Simulation summary

We ran DFT-HSE06 on Ca substituting for K in CsK2ScP2O8 (P-3m1) (1 in 4) (remark: doubtful) and found that its net spin magnetisation per cell is 1 μB.

We ran DFT-PBEsol on the (001) surface of Sc3Zn4Al2 (C2/m) (7.3 Å film) and found that its surface energy γ is 1.37 J/m².

We ran r2SCAN+D3(BJ) on the (010) surface of monoclinic Fr2Zn2Te3 (francium zinc telluride) (C2/m, #12) (film 11.2 angstroms in thickness) (remark: doubtful: the cell's symmetry or starting geometry may have kept it from a lower structure) and found that its calculated direct band gap is 1.897 eV.

When the (100) surface of monoclinic intermetallic TiTa2Nb2 (C2/m, #12) (film 6.7 angstroms in thickness) is calculated with HISS (remark: doubtful: it includes the strain energy of another functional's geometry), the surface energy γ is 3.14 J/m².

We ran DFT-HSE06 on monoclinic SnGe2Si3N8 (Cc, #9) and found that its mixing energy relative to Ge3Si3N8 and Sn3Si3N8 in the Cc structure is 2.944 meV per atom.

In experiments on BN (P63/mmc), the band gap is 5.9 eV (hexagonal). We ran DFT-r2SCAN on h-BN (P63/mmc) and found that its calculated E_gap is 4.83 eV.

We ran PBE0 on zinc on the tin site in tetragonal Sn6SiO8 (I-4m2, #119) (site fraction 1/12) and found that its calculated largest eigenvalue gap in the neighborhood of the Fermi level is 2.659 eV and its calculated highest occupied to lowest unoccupied eigenvalue gap is 2.659 eV.

When cubic intermetallic TaFe3 (Pm-3m, #221) is calculated with DFT-r2SCAN, the N(E) within ~0.4 eV of EF is 0.832 states/eV per atom, the spin polarization around the Fermi energy is -85.31 % and the largest on-site spin moment is 1.962 μB.

When the (100) surface of tetragonal intermetallic VAu3 (P4/nmm, #129) (film 7.8 angstroms in thickness) is calculated with DFT-r2SCAN, the surface energy γ is 1.28 J/m².

We ran DFT-r2SCAN on a neutral niobium-site vacancy (site 1 of 2) in orthorhombic TaNb2WP4 (tantalum niobium tungsten phosphide) (Pmm2, #25) (32-atom simulation cell, with respect to the elemental phases) and found that its formation energy is 4.01 eV.

We ran HISS+SOC on the (001) surface of monoclinic YAgSnTe3 (yttrium silver tin telluride) (P21/m, #11) (film 9.4 angstroms in thickness) and found that its calculated direct band gap is 2.126 eV.

We ran PET-OMAD-S (machine-learned potential) on W substituting for Ti (8-fold site) in Ti5Si3 (P63/mcm) (1 in 20) and found that its substitution energy E_sub is 0.59 eV.

We ran DFT-r2SCAN on a neutral Zn vacancy (site 2 of 7) in HgZn7S8 (P3m1) (48-atom cell) and found that its average outward breathing displacement of the defect's nearest neighbours is -0.092 Å and its maximum host-atom displacement is 0.300 Å.

We ran rev-vdW-DF2 on orthorhombic Ta5GaB2 (tantalum gallium boride) (Fmmm, #69) and found that its N(E) within ~0.4 eV of EF is 0.468 states/eV per atom.

We ran TASK on a 2D slab of monoclinic HfZrTiTe6 (hafnium zirconium titanium telluride) (Cm, #8) (thickness of 2 layers) and found that its E_vac − EF is 4.71 eV.

We ran DFT-PBEsol on a neutral Se-on-Mo antisite in EuMo6Se8 (R-3) (30-atom cell) and found that its average outward breathing displacement of the defect's nearest neighbours is 0.167 Å and its maximum host-atom displacement is 0.510 Å.

When the (10-10) surface of MgLaPd2Ge2 (P-3m1) (15.0 Å film) is calculated with v2-sregTM, the N(E) within ~0.2 eV of EF is 0.566 states/eV per atom.

When aluminum on the cobalt site (next to 4 Co, 2 Mn, 4 Ni and 2 Pt) in orthorhombic intermetallic MnCo3PtNi3 (Pmm2, #25) (site fraction 1/12) is calculated with vdW-DF2, the N(E) within ~0.4 eV of EF is 1.371 states/eV per atom, the spin polarization around the Fermi energy is -15.11 %, the net spin magnetisation per cell is 32.59 μB and the largest on-site spin moment is 2.702 μB.

We ran r2SCAN+rVV10 on chalcopyrite CuInSe2 and found that its calculated highest occupied to lowest unoccupied eigenvalue gap is 0.038 eV.

When a neutral cobalt-site vacancy in tetragonal LaIrCoSi2 (lanthanum iridium cobalt silicide) (I-4m2, #119) (25 atoms per supercell) is calculated with DFT-r2SCAN, the average outward breathing displacement of the defect's nearest neighbours is -0.093 Å and the maximum host-atom displacement is 0.145 Å.

When tetragonal BaFe2Se4 (barium iron selenide) (I4/m, #87) is calculated with DFT-PBEsol (remark: not the ground state; doubtful), the V/N is 21.9 A^3/atom.

When the (010) surface of monoclinic GaAl2P2Sb (Cm, #8) (film 10.0 angstroms in thickness) is calculated with r2SCAN+SOC, the ionisation energy is 5.48 eV.

We ran DFT-r2SCAN on the (100) surface of URh2Ge2 (P4/nmm) (4.1 Å film) (remark: not the ground state) and found that its magnetic moment per atom is 0.43 Bohr magnetons per atom.

We ran DFT-r2SCAN on the (10-10) surface of hexagonal intermetallic ZrAuIn (P-62m, #189) (film 6.2 angstroms in thickness) and found that its mean distance to the closest neighbouring atom is 2.757 Å, its separation of the film's two opposite outermost atomic planes is 4.382 Å and its minimum nearest-neighbour distance is 2.702 Å.

We ran DFT-r2SCAN on tetragonal intermetallic YZr2Pd9 (P4/mmm, #123) and found that its N(E) within ~0.4 eV of EF is 0.133 states/eV per atom.

When the (001) surface of monoclinic Cr2Ta2C3 (chromium tantalum carbide) (C2/m, #12) (film 9.7 angstroms in thickness) is calculated with DFT-HSE06, the N(E) within ~0.2 eV of EF is 0.269 states/eV per atom, the spin polarization around the Fermi energy is 7.77 % and the largest on-site spin moment is 2.280 μB.

We ran r2SCAN+SOC on antimony on the silicon site in tetragonal Zr2Si (zirconium silicide) (I4/mcm, #140) (site fraction 1/8) and found that its N(E) within ~0.4 eV of EF is 0.493 states/eV per atom.

We ran PET-MAD-S 1.6 (machine-learned potential) on Ba4Sr3Ca2 (C2/m) (remark: without LO-TO splitting) and found that its highest optical phonon frequency at Γ is 116 1/cm.

We ran DFT-HSE06 on neutral interstitial hydrogen in trigonal Mn2RuC6N6 (P-31m, #162) (30 atoms per supercell) and found that its maximum host-atom displacement is 0.480 Å.

When ThFeH6 (R-3m) is calculated with DFT-PBEsol, the lattice constant a is 4.374 Å and the c lattice constant is 10.74 Å.

When the (100) surface of tetragonal intermetallic HfVGa (P4/nmm, #129) (film 5.5 angstroms in thickness) is calculated with HISS, the N(E) within ~0.2 eV of EF is 0.718 states/eV per atom.

We ran DFT-HSE06 on hafnium on the indium site in cubic intermetallic PtIn2 (Fm-3m, #225) (site fraction 1/16) and found that its N(E) within ~0.4 eV of EF is 0.397 states/eV per atom.